FeZrSi2 (space group Cmce, orthorhombic)
functional: r2SCAN meta-GGA
elastic constant C11: 288 GPa
elastic constant C12: 45.2 GPa
elastic constant C13: 67.4 GPa
elastic constant C22: 278 GPa
elastic constant C23: 72.7 GPa
elastic constant C33: 333 GPa

GaCdNaF6 (space group P-31c, trigonal)
functional: r2SCAN meta-GGA
ΔE_f: -2.8 eV per atom

PtPdRuNb (space group Pmmm, orthorhombic)
functional: r2SCAN meta-GGA
unscreened Drude plasma energy: 4.70 eV
unscreened plasma energy (minimum over polarisation directions): 4.12 eV
lowest-energy plasmon: 9.17 eV
solar absorptance at zero transmittance: 35 %
fraction of daylight transmitted by a 10-nm-thick film: 9 %
width of the hyperbolic frequency range: 0.00 eV

Ti3MoIn2 (space group Cmmm)
functional: r2SCAN meta-GGA
unscreened Drude plasma energy: 1.75 eV
unscreened plasma energy (minimum over polarisation directions): 1.64 eV
lowest-energy plasmon: 14.48 eV
solar absorptance at zero transmittance: 45 %
fraction of daylight transmitted by a 10-nm-thick film: 17 %
width of the hyperbolic frequency range: 0.00 eV

SnRuMg2 (space group P6_3/mmc, hexagonal), ruthenium-99 Mössbauer spectra
functional: r2SCAN meta-GGA
isomer shift at Ru nuclei with respect to a metallic Ru absorber: -0.39 mm/s
nuclear quadrupole coupling constant of ruthenium: -0.08 mm/s
V_zz(Ru): -1.00 ×10²¹ V/m²
Ru-site field-gradient asymmetry parameter: 0.00

Eu2(SO4)3 (space group R-3c)
functional: r2SCAN meta-GGA
computed bandgap: 0.4 eV

SbOF (space group Pnma), 121Sb Mössbauer spectrum
functional: r2SCAN+rVV10
chemical isomer shift of antimony with respect to InSb: -6.57 mm/s
nuclear quadrupole coupling constant of antimony: 17.41 mm/s
V_zz(Sb): -39.7 ×10²¹ V/m²
Sb-site field-gradient asymmetry parameter: 0.30

CaPd12B4 (space group Im-3)
functional: r2SCAN meta-GGA
V_zz(Ca): 0.00 ×10²¹ V/m²
V_zz(Pd): -2.35 ×10²¹ V/m²
Pd-site field-gradient asymmetry parameter: 0.20
Pd quadrupolar coupling constant C_Q (absolute value): 37.4 MHz
highest Pd NQR frequency: 11.1 MHz
V_zz(B): 0.09 ×10²¹ V/m²

TlRbCsSb (space group Imm2, orthorhombic)
functional: r2SCAN+rVV10
electron DOS effective mass: 2.0 m_0
effective density of states at the conduction band edge at 300 K: 7.1e+19 cm⁻³
energy distance from the lowest conduction band to the next: 1.51 eV
hole effective mass m_h*: 0.72 m_0
hole density-of-states effective mass: 1.5 m_0
valence band effective density of states N_v at 300 K: 4.6e+19 cm⁻³

Mo3TaTi2 (space group Cmmm, orthorhombic)
functional: r2SCAN meta-GGA
bulk elastic modulus: 197 GPa

SrSe (space group P63/mmc)
functional: r2SCAN+rVV10
avg. Bader vol. (Sr): 19.7 Å^3
avg. Bader vol. (Se): 41.9 Å^3

Au6In2Ga (space group P-3m1)
functional: r2SCAN meta-GGA
DOS at E_F: 0.33 per eV per atom

RbInS2O8 (space group C2/m, monoclinic)
functional: r2SCAN meta-GGA
ΔE_f: -1.8 eV per atom

AgAsTeO6 (space group P-31c, trigonal)
functional: r2SCAN meta-GGA
bulk elastic modulus: 92 GPa

Ti2MnCoIr2Ga2 (space group P-4m2), 193Ir Mössbauer spectrum
functional: r2SCAN meta-GGA
average Mössbauer isomer shift (IS) referenced to iridium metal: 0.71 mm/s

RhAgSn4 (space group I4/mcm)
functional: r2SCAN meta-GGA
R(450 nm): 62 %
R(550 nm): 61 %
R(633 nm): 63 %
R(650 nm): 64 %

Pu2HBr3 (space group C2/m)
functional: r2SCAN+U
Pu 6d partial density of states at the Fermi level per eV per Pu atom: 0.061
Pu 5f partial density of states at the Fermi level per eV per Pu atom: 2.07
H 1s partial density of states at the Fermi level per eV per H atom: 0.002
Br 4p partial density of states at the Fermi level per eV per Br atom: 0.026

In2PdBaSi (space group I4mm, tetragonal)
functional: r2SCAN meta-GGA
average imaginary part of the interband relative permittivity (800–2500 nm): 15

Cs2LiLuCl6 (space group Fm-3m)
functional: r2SCAN+rVV10
dE_g/dP: -38.5 meV/GPa
computed slope of E_g versus the natural logarithm of volume: 1.04 eV
computed V(∂E_g^dir/∂V): 1.04 eV
inverse volume compressibility: 27.0 GPa

Pd3S (space group I-4, tetragonal)
functional: r2SCAN meta-GGA
absorption cross section per unit volume of a small sphere in water from 400 to 700 nm: 16 μm²/μm³
absorption cross section per unit volume of a small sphere in water from 700 to 1350 nm: 4.9 μm²/μm³

MnTaO4 (space group P-1)
functional: r2SCAN+U
shear modulus: 81.2 GPa
Young modulus: 211 GPa
Poisson ratio: 0.30
density ρ: 7.51 g/cm³
inverse volume compressibility: 164 GPa
universal anisotropy factor A_U: 0.69

PuYO2Te (space group I4mm, tetragonal)
functional: r2SCAN shifted to the HSE06 gap
ordinary refractive index at 589 nm: 2.90
refractive index n in the crystallographic c direction at λ = 589 nm: 2.52

Sn3InCa4 (space group Pmm2, orthorhombic)
functional: r2SCAN meta-GGA
ΔE_f: -0.7 eV per atom

Ba3AuN (space group P21/m)
functional: r2SCAN+rVV10
ΔE_f: -0.6 eV per atom